| Crystal | System | Method | Remark | Distance from the attacked Si to the leaving F [Å] | Distance from the attacked Si to the molecule's attacking H [Å] | Distance from the molecule's attacking H to the transferred H [Å] | Distance from the leaving F to the transferred H [Å] |
|---|---|---|---|---|---|---|---|
| amorphous Si36F8O68 representing fluorosilicate glass (SiOF) with 7 at.% F | reaction Si-F + H2 → Si-H + HF of one molecule with one Si-F bond, at one 1.58 Å bond picked as typical, with the attacked Si bonded to F at 1.58, O at 1.61, O at 1.61 and O at 1.61 Å, and the leaving F to 1 Si, with the molecule beside it, before it reacts | r2SCAN+rVV10 | the glass is a bond-switching model | 1.58 | 3.77 | 0.75 | 3.43 |